Within r2SCAN+rVV10, the reaction Si-O + HBr → Si-Br + H-O of one molecule with one Si-O bond in borophosphosilicate glass (BPSG) with 3 B and 2 P atoms per 14 Si atoms (Si28B6P4O75 cell) (at one 1.63 Å bond picked as typical, with the attacked Si bonded to 4 O, and the leaving O to 2 Si at an angle of 141° to the bond, in the product) (remark: the glass is a bond-switching model) is found to have a Bader atomic charge Q of the attacked silicon centre of 3.14 e, a leaving O Bader charge of -1.47 e, a Bader charge on the Br atom of the molecule of -0.68 e and an AIM charge on the hydrogen atom being transferred of 0.65 e. Y on Ta's site in Ta in Im-3m was studied in r²SCAN (remark: not checked against measurements; may not be converged with the cell's size), where its Y defect formation energy (reference: elemental bulk Y) equals 2.07 eV. the reaction Al(N(CH3)2)Cl* → Al(N(CH3)2)* + Cl* on Al-terminated D023-ZrAl3(110) was studied in RPBE//rev-vdW-DF2 (remark: this method puts whole depositions too far uphill), where its reaction energy with each species adsorbed separately equals 0.40 eV. Within r2SCAN + one-dimensional multiphonon theory with HSE06 coupling, interstitial H adjacent to a missing Si atom in β-silicon nitride (net spin 1 μB at charge -2 and 0 μB at charge -3) (remark: one charge is never the lowest (negative U); from an extrapolated curve; other routes probably dominate; such values missed their lab check badly, and real capture can be far faster) is found to have a direct nonradiative multiphonon hole capture cross section at T = 300 K, initial charge state -3 of 1.2e-19 cm². Within HSE06-D3(BJ)//r2SCAN+rVV10, the etch step (*Ge)3Ge(OH) + H2O(g) → (*Ge)2Ge(OH)2 + *GeH (H2O breaking the Ge-Ge back bond) on Ge(111) surface with each topmost Ge atom bonded to one H atom (1.25 nm² cell) (remark: r2SCAN+rVV10 missed its lab check on barriers) is found to have an intrinsic activation barrier (referenced to the adsorbed reactants) of 2.26 eV, a TS energy relative to isolated reactants of 1.87 eV and a backward activation energy E_a,b of 1.10 eV. Within r2SCAN ΔSCF on r2SCAN+rVV10 geometries, a C atom (in C3H9O2Si; bonded to 3 H and O; one of 2 alike) of the adsorbed product of the step O-H* + SiMe(OMe)3 → O-SiMe(OMe)2* + MeOH on hydroxylated α-cristobalite SiO2(101) (single silanols, 4.9 OH/nm²) (coverage 0.61 per nm²) (remark: its lab check passed, but had no case like this; the product may have lower forms) is found to have an E_B(C 1s) (adsorbate-free surface E_vac = 0, calibrated to one experimental line) of 292.42 eV. Within rev-vdW-DF2, H2O adsorbed on Mo(110) precovered with 4.5 N(CH3)2 per nm² (1.12 nm² cell) is found to have an adsorbate net charge from Bader charge analysis of -0.05 e, a change in surface work function after adsorption of 0.16 eV and a harmonic ν_max of the adsorbate of 3715 cm^-1. Within HSE, Rh on the Ti site in rutile titanium dioxide (charge 0, spin 1/2, about C2h symmetry, nucleus: Ti with 6 O at 1.92 to 1.99 Å, 3.58 Å from the atom with the most spin, mean of 4 alike) (remark: hardly checked against measurements for such a metal) is found to have an A_iso(⁴⁷Ti) of 0.66 MHz and a dipolar hyperfine constant T for ⁴⁷Ti (A∥ = a_iso + 2T) of -0.05 MHz. Within r²SCAN, a regular Si atom (as a self-trapping site) near the interface of SiO2 on the polar faces of 4H-SiC (model 3) (1.9 Å into the amorphous SiO2 from interface 2, the C face, (000-1), of 4H-SiC against SiO2, at a site bonded to 4 O) (remark: one site in one model; shallow levels aren't counted) is found to have an energetically favored charge state across the whole 4H-SiC bandgap of 0.00 e. Within PBEsol on r2SCAN geometries, an Ta atom inserted into amorphous Si2N2O (charge +1, Fermi level at mid-gap, mean over cells' lowest sites) (remark: not checked against measurements; a learned potential made the glass; the guest binds to a flaw of the glass in some cells; the glass settled further in some cells; this method may prefer other sites) is found to have a solution energy with respect to elemental bulk Ta of 1.96 eV and an E_sol (ref. free Ta atom) of -6.97 eV. Within r²SCAN, Rh diffusion via vacancies in titanium trialuminide in I4/mmm, tetragonal (starting from Rh on Al's site and a vacancy of Al, whose lowest pair has Rh moved to Ti's site) (remark: not checked against measurements; activation energies built on it missed their lab check) is found to have a migration barrier within the (001) plane of 1.59 eV, an upper bound on the barrier to 3D long-range migration, E_m of 2.16 eV and a highest saddle-point energy for solute jumps, relative to the most stable solute–vacancy pair of 1.59 eV. A Zn atom (with a share of the trapped electrons; neighbours O at 1.90, 1.94 and 2.04 Å; nearest metal In at 2.53 Å; 2.26 Å from the defect) at interstitial H (charge -1; as a hydroxyl; nearest metals Zn at 2.3 Å, Zn at 2.4 Å, Zn at 2.5 Å, In at 2.5 Å and Zn at 2.8 Å) in amorphous In-Ga-Zn oxide (In:Ga:Zn = 5:1:6) was studied in r2SCAN ΔSCF (remark: not checked against measurements; a learned potential made the glass; it may ionize in a larger cell; metals trap two of the electrons, and in HSE06 such forms are almost never as stable as charge +1; without the cell's charged background, about 0.2 eV higher per unit of positive charge), where its ΔE_B(Zn 2p) with respect to the pristine-film Zn average equals -0.21 eV. Within TASK on r2SCAN geometries, GaSb (space group F-43m) doped with 5.5×10²⁰ cm⁻³ Mg occupying 3.12% of the Ga sublattice (periodic array of neutral dopants, at the undoped r2SCAN+rVV10 lattice, no spin-orbit coupling) (remark: the same calculation in HSE06 missed its lab check) is found to have a shift of the absorption onset to higher energy on adding as many holes to the rigid bands of the undoped host of 0.504 eV, an optical mass m_opt of the pristine host in the rigid-band approximation (RBA) at equivalent hole doping of 0.306 mₑ and an unscreened plasma energy of the undoped host in the rigid-band approximation at the same hole concentration of 1.57 eV. an adlayer of NH on Ir(100) (1.19 nm² cell) was studied in r2SCAN+rVV10//rev-vdW-DF2 (remark: lies above a mixture of thinner and denser layers in rev-vdW-DF2), where its ΔE_f per adsorbate at 11.8 nm^-2 vs. NH3(g) and H2(g), mean equals 0.32 eV. Within r2SCAN molecular dynamics, one impact of a neutral 15 eV Ar atom on ML WS2 (incident along the normal, aimed at a point 0.1 Å from the highest W atom, on a line that passes 1.77 Å from S at the top and 1.80 Å from S at the top, slab at 0 K, depths below the host's highest atom, negative above it) (remark: one trajectory, not a mean) is found to have a distance between the projectile and the closest atom at time 1.3 fs of 3.73 Å, a distance between the projectile and the closest atom at time 8.9 fs of 3.18 Å, a distance between the projectile and the closest atom at time 16.7 fs of 2.67 Å, a distance between the projectile and the closest atom at time 25.2 fs of 2.28 Å, a distance between the projectile and the closest atom at time 31.6 fs of 2.16 Å and a distance between the projectile and the closest atom at time 50.4 fs of 2.33 Å. S bound to the Si vacancy in rhodium silicide in Pnma, orthorhombic (S next to 6 Rh and 2 Si) was studied in r²SCAN, where its QTAIM atomic charge q(S) equals -0.47 e and its volume of the S atom's Bader basin equals 14.4 Å3.